| Crystal | Space group | System | Theory | Remark | Result |
|---|---|---|---|---|---|
| CrCo2PdN | P4/mmm | +1.6% strain applied along the [001] axis | DFT-r2SCAN | doubtful: two programs disagree under PBEsol | elastic strain energy 0.720 meV atom⁻¹; stress along the uniaxial loading direction (positive for tension) 1.577 GPa |
| Ti3Nb2V2N7 | R3m | (0001) biaxial strain, ε = +2.25% | DFT-PBEsol | doubtful | elastic strain energy 13.75 meV atom⁻¹ |
| Pt3O4 | Pm-3n | -0.5% strain applied along the [001] axis | SevenNet-l3i5 (machine-learned potential) | - | elastic strain energy 0.186 meV atom⁻¹; stress along the uniaxial loading direction (positive for tension) -0.921 GPa |
| SnPt4S3Se7 | P3m1 | (0001) biaxial strain, ε = -2.25% | rev-vdW-DF2 | - | elastic strain energy 10.92 meV atom⁻¹; direction-averaged in-plane stress σip (positive for tension) -3.720 GPa |
| SC16 GaAs | - | (001) biaxial strain, ε = +1.6% | r²SCAN+D3(BJ)-ATM | - | elastic strain energy 4.897 meV atom⁻¹; direction-averaged in-plane stress σip (positive for tension) 2.340 GPa |
| Ba2ZnAsBi | P21/m | (010) biaxial strain, ε = -2% | PET-MAD-S 1.6 (machine-learned potential) | - | elastic strain energy 4.954 meV atom⁻¹; direction-averaged in-plane stress σip (positive for tension) -1.111 GPa |
| K2CdSiTe4 | I-42m | (110) biaxial strain, ε = +3% | PET-MAD-S 1.6 (machine-learned potential) | - | elastic strain energy 8.315 meV atom⁻¹; direction-averaged in-plane stress σip (positive for tension) 1.242 GPa |
| Cd6S2SeTe3 | Cm | (001) biaxial strain, ε = +1% | PET-OMAD-S+D3(BJ) (machine-learned potential) | - | elastic strain energy 0.960 meV atom⁻¹; direction-averaged in-plane stress σip (positive for tension) 0.531 GPa |
| Mn3CoFe6Ni6 | I4mm | -1.5% strain applied along the [001] axis | MACE-MPA-0 (machine-learned potential) | - | elastic strain energy 1.094 meV atom⁻¹; stress along the uniaxial loading direction (positive for tension) -1.974 GPa |
| NbWMn4 | P-3m1 | +3% biaxial strain in the (0001) plane, other dimensions held | DFT-r2SCAN | - | elastic strain energy 43.03 meV atom⁻¹; direction-averaged in-plane stress σip (positive for tension) 17.16 GPa |
| PbGe3Si14C2 | Pm | +1% biaxial strain in the (100) plane | DFT-r2SCAN | - | elastic strain energy 2.513 meV atom⁻¹; direction-averaged in-plane stress σip (positive for tension) 2.090 GPa |
| C4N5Se3 | P-1 | biaxially strained by +2% in the (001) plane, cell otherwise fixed | r²SCAN+rVV10 | - | elastic strain energy 1.837 meV atom⁻¹; direction-averaged in-plane stress σip (positive for tension) 0.919 GPa |
| rhombohedral Sb2Te3 | - | strained +1.2% in shear between [11-20] and [1-100] | rev-vdW-DF2 | - | elastic strain energy 0.398 meV atom⁻¹; shearing stress 0.326 GPa |
| Hf4Pt4Zn3Cd | P-1 | +1.2% biaxial strain in the (010) plane | MACE-MPA-0 (machine-learned potential) | - | elastic strain energy 3.979 meV atom⁻¹; direction-averaged in-plane stress σip (positive for tension) 2.969 GPa |
| MgIrRhAl | F-43m | (001) biaxial strain, ε = +2% | PET-OMat-S (machine-learned potential) | - | elastic strain energy 10.63 meV atom⁻¹; direction-averaged in-plane stress σip (positive for tension) 5.947 GPa |
| ordered Hf0.75Zr0.25O2 | I-42m | (001) biaxial strain, ε = -1% | PET-OMAD-S (machine-learned potential) | - | elastic strain energy 3.880 meV atom⁻¹; direction-averaged in-plane stress σip (positive for tension) -5.798 GPa |